Calculated properties

compound	space group	system	method	mean atomic volume [Å³ per atom]
Co2NiIn3	I4/mmm	I4/mmm order with 67% unlike pairs	DFT (PBEsol)	14.7
Na2AgCuTe2	P-6m2	-	r2SCAN meta-GGA	25.2
Fr2PdF5	P4/mmm	-	DFT (PBEsol)	22.6
Nb8Re	I4/mmm	pressure: 12 GPa	r2SCAN+rVV10	16.5